First-principles data

Compound	Symmetry	Theory	Remark	Result
GaTaHfC	#164	LDA	doubtful: it includes the strain energy of another functional's geometry	enthalpy of formation -0.72 eV per atom
Zr2AlKO6	#47	GGA-PBEsol	doubtful	hole conductivity effective mass (directional harmonic mean) 2.130 m_e